DFT results

CuF6Sb in P-31c by r²SCAN -> real part ε_1 of the complex permittivity for 633 nm light -1.6, imaginary relative permittivity (2nk) at 633 nm 1.8
Ca5GeSi2 in I4/mcm by r²SCAN -> real part ε_1 of the complex permittivity for 633 nm light 15, imaginary relative permittivity (2nk) at 633 nm 12
In6LaY in P-6m2 by r²SCAN -> real part ε_1 of the complex permittivity for 633 nm light -20, imaginary relative permittivity (2nk) at 633 nm 29
BaCaZn2Ge2 in P-3m1 by r²SCAN -> real part ε_1 of the complex permittivity for 633 nm light 5.1, imaginary relative permittivity (2nk) at 633 nm 24
AlGa6In in Amm2 by r²SCAN -> real part ε_1 of the complex permittivity for 633 nm light -50, imaginary relative permittivity (2nk) at 633 nm 21
PdPt2Si2Y in P-3m1 by r²SCAN -> real part ε_1 of the complex permittivity for 633 nm light -6.2, imaginary relative permittivity (2nk) at 633 nm 12
PbPd2Pr2 in P4/mbm by r²SCAN -> real part ε_1 of the complex permittivity for 633 nm light 1.5, imaginary relative permittivity (2nk) at 633 nm 16
Ag7BaZn5 in Imm2 by r²SCAN -> real part ε_1 of the complex permittivity for 633 nm light -18, imaginary relative permittivity (2nk) at 633 nm 13
Rh4SbAs3 in Pm by r²SCAN -> real part ε_1 of the complex permittivity for 633 nm light 8.5, imaginary relative permittivity (2nk) at 633 nm 22
Fe3GaGe2 in P6/mmm by r²SCAN -> real part ε_1 of the complex permittivity for 633 nm light 8.0, imaginary relative permittivity (2nk) at 633 nm 24
Pd8PtAl2 in C2/m by r²SCAN -> real part ε_1 of the complex permittivity for 633 nm light -10, imaginary relative permittivity (2nk) at 633 nm 18
GaPd2Sr5 in I4/mcm by r²SCAN -> real part ε_1 of the complex permittivity for 633 nm light -3.4, imaginary relative permittivity (2nk) at 633 nm 14
Mg3InGa3 in C2/m by r²SCAN -> real part ε_1 of the complex permittivity for 633 nm light -14, imaginary relative permittivity (2nk) at 633 nm 39
Y3Ni2Sn4 in C2/m by r²SCAN -> real part ε_1 of the complex permittivity for 633 nm light 1.1, imaginary relative permittivity (2nk) at 633 nm 12
fcc H2Np by r²SCAN -> real part ε_1 of the complex permittivity for 633 nm light 5.7, imaginary relative permittivity (2nk) at 633 nm 11
Au2Mg3Sc2Zn in P-4m2 by r²SCAN -> real part ε_1 of the complex permittivity for 633 nm light -3.7, imaginary relative permittivity (2nk) at 633 nm 11
BaAg2ZnIn in Imm2 by r²SCAN -> real part ε_1 of the complex permittivity for 633 nm light -12, imaginary relative permittivity (2nk) at 633 nm 11
C2OTi4 in C2/m by r²SCAN -> real part ε_1 of the complex permittivity for 633 nm light 0.03, imaginary relative permittivity (2nk) at 633 nm 19
Al3CuPd2Y3 in P-62m by r²SCAN -> real part ε_1 of the complex permittivity for 633 nm light -2.5, imaginary relative permittivity (2nk) at 633 nm 18
Cu6Ni6Sc in Immm by r²SCAN -> real part ε_1 of the complex permittivity for 633 nm light -7.5, imaginary relative permittivity (2nk) at 633 nm 19
Bi2SbAs3 in Pmmn by r2SCAN+rVV10 -> real part ε_1 of the complex permittivity for 633 nm light -46, imaginary relative permittivity (2nk) at 633 nm 22
VCrRh in P4/nmm by r²SCAN -> real part ε_1 of the complex permittivity for 633 nm light 8.1, imaginary relative permittivity (2nk) at 633 nm 37
Y2Ag2Zn3 in C2/m by r²SCAN -> real part ε_1 of the complex permittivity for 633 nm light -11, imaginary relative permittivity (2nk) at 633 nm 13
FeAl2 in Fd-3m by r²SCAN -> real part ε_1 of the complex permittivity for 633 nm light 7.7, imaginary relative permittivity (2nk) at 633 nm 25